Calculated properties

Within r²SCAN + Boltzmann transport with a constant mean free path, hexagonal InNZr₂ (space group #194) (r²SCAN geometry) (remark: not checked against measurements) is found to have a transverse ordinary magnetoresistance Δρ/ρ0 (three-axis mean, B × mean free path = 100 T·nm) of 1.5 %, a transverse ordinary magnetoresistance Δρ/ρ0 (three-axis mean, B × mean free path = 1000 T·nm) of 43 %, a longitudinal orbital MR (three-axis average, field × mean free path = 100 T nm) of 0.55 % and a longitudinal orbital MR (three-axis average, field × mean free path = 1000 T nm) of 12 %.